First-principles data

Q: What does r²SCAN on HSE06 geometries give for a carbon-on-silicon substitution in beta-trisilicon tetranitride (charge -1, spin 1/2, about C1 symmetry, nucleus: Si with 4 N at 1.72 to 1.77 Å, 3.0 Å from the atom with the most spin) (remark: this charge is never the stable one; the isotropic part lacks core polarization)?
A: The isotropic part of the ²⁹Si hyperfine tensor is -80.0 MHz and the ²⁹Si anisotropic hyperfine parameter b (with A∥ = a + 2b) is -4.16 MHz.

Task: estimate the DD-PBE0 on HSE06 geometries result for gallium on a lattice site paired with iron at an interstitial site in diamond cubic elemental silicon (Fd-3m, #227) (charge 0, spin 3/2, about C3v symmetry, nucleus: Si with 3 Si at 2.35 to 2.39 Å, 1 Ga at 2.44 Å and 1 Fe at 2.69 Å, 2.69 Å from the atom with the most spin, mean of 3 alike) (remark: the isotropic part lacks core polarization).
Answer: isotropic part of the ²⁹Si hyperfine tensor -9.93 MHz and ²⁹Si anisotropic hyperfine parameter b (with A∥ = a + 2b) -1.56 MHz

Q: What does HSE06 give for Y on Si's site in 4H-SiC (P63mc) (4H polytype, charge 0, spin 1/2, on the quasi-cubic site of Si, about Cs symmetry, nucleus: Si with 4 C at 1.86 to 1.91 Å, 1.88 Å from the atom with the most spin, mean of 3 alike) (remark: the isotropic part lacks core polarization)?
A: The isotropic part of the ²⁹Si hyperfine tensor is 25.6 MHz and the ²⁹Si anisotropic hyperfine parameter b (with A∥ = a + 2b) is 0.50 MHz.

Q: What does DD-PBE0 on HSE06 geometries give for a titanium-on-silicon substitution in disilicon dinitride oxide (Si2N2O) (Cmc21, #36) (charge -2, spin 1, about C1 symmetry, nucleus: Si with 3 N at 1.64 to 1.75 Å and 1 O at 1.65 Å, 3.13 Å from the atom with the most spin) (remark: this charge is never the stable one; the ground state is unsure; the isotropic part lacks core polarization)?
A: The isotropic part of the ²⁹Si hyperfine tensor is -15.2 MHz and the ²⁹Si anisotropic hyperfine parameter b (with A∥ = a + 2b) is 0.50 MHz.

Q: What does DD-PBE0 on HSE06 geometries give for a carbon-on-silicon substitution paired with the silicon vacancy in zinc-blende SiGe (an ordered alloy, charge -1, spin 1/2, about Cs symmetry, nucleus: Si with 4 Ge at 2.40 to 2.45 Å, 4.33 Å from the atom with the most spin, mean of 2 alike) (remark: the ground state is unsure; may be spin-contaminated; the isotropic part lacks core polarization)?
A: The isotropic part of the ²⁹Si hyperfine tensor is -15.3 MHz and the ²⁹Si anisotropic hyperfine parameter b (with A∥ = a + 2b) is -2.90 MHz.

Q: What does r²SCAN on HSE06 geometries give for a silicon-on-zirconium substitution in baddeleyite (zirconium oxide) (charge +1, spin 1/2, about C1 symmetry, nucleus: Si with 4 O at 1.62 to 1.70 Å, part of the defect, 3.35 Å from the atom with the most spin) (remark: the isotropic part lacks core polarization)?
A: The isotropic part of the ²⁹Si hyperfine tensor is 1.12 MHz and the ²⁹Si anisotropic hyperfine parameter b (with A∥ = a + 2b) is -0.39 MHz.

Q: What does DD-PBE0 on HSE06 geometries give for a vacancy of O in alpha-quartz SiO2 (P3221) (charge -1, spin 1/2, about C1 symmetry, nucleus: Si with 3 O at 1.66 to 1.70 Å and 1 Si at 2.43 Å, 2.43 Å from the atom with the most spin) (remark: a lower, rearranged state exists; the isotropic part lacks core polarization)?
A: The isotropic part of the ²⁹Si hyperfine tensor is -614 MHz and the ²⁹Si anisotropic hyperfine parameter b (with A∥ = a + 2b) is -27.8 MHz.